r²SCAN-D4//PBE0-D3(BJ) run on gas-phase reaction CH3CH2CH2CH2CH3 → CH3CH2CH2 + C2H5 finished: ΔH_298K of reaction = 328.0 kJ mol⁻¹
r²SCAN+rVV10 run on amorphous HfO2 with 6.7 F per nm², reaction Hf* + 4 F* + 3 H2(g) → Hf vacancy + HfH3F(g) + 3 HF(g) at a top Hf atom (originally bonded to 5 F and 1 O), 1.19 nm² cell (remark: this method missed its lab check on which materials etch; one patch of a glass that a learned potential made; the surface is metastable, as it has a lower form) finished: total reaction energy per atom removed = 11.31 eV